a (001)-oriented RhSbS surface [P2₁3, No. 198] (12.0 Å thick film) was studied in DFT-r2SCAN, where its calculated band gap equals 0.40 eV.

A neutral Fe vacancy (7-fold site) in ScMo2Fe9 [R-3m] (36-atom cell) was studied in DFT-r2SCAN (remark: doubtful), where its density of states within about 0.4 eV of the Fermi level equals 0.805 states/eV per atom, its spin polarisation near the Fermi level equals -3.40 % and its largest spin moment on one atom equals 2.460 μB.

Va_Li⁰ in ThLi₂Cs₂Se₄ [C2/m, No. 12] (27-atom simulation cell) was studied in DFT-PBEsol (remark: doubtful: the moment doesn't fit the electron count, so bands are partly filled on this k-mesh), where its net spin moment of the cell equals 0.566 μB and its largest spin moment on one atom equals 0.086 μB.

Within DFT-PBEsol, Ni_Zn (site 1 of 3) in Zn₁₁Eu [I4₁/amd, No. 141] (1 of 22 replaced) is found to have a substitution energy of -0.01 eV.

A (001) surface slab of RhAsTe (roughly 12 angstroms thick) was studied in DFT-HSE06, where its calculated band gap equals 0.55 eV.

Pt_Cu⁰ (next to 8 Cu, 3 Ni and 1 Pt) in Cu₆NiPt [C2/m, No. 12] (32-atom cell, μ_i = μ_i(pure element)) was studied in PET-OMat-S (machine-learned potential), where its formation energy equals -0.31 eV.

Within mBEEF, a (010) film of Mg2CuNiGe2 (about 12 Å thick ({001} on the underlying tetragonal axes)) is found to have a work function of 3.78 eV.

Within DFT-PBEsol, Ta_Nb (3-fold site) in Nb₄Ba₅LiO₁₅ [R3̄m, No. 166] (1 of 4 replaced) is found to have a density of states within about 0.4 eV of the Fermi level of 0.144 states/eV per atom.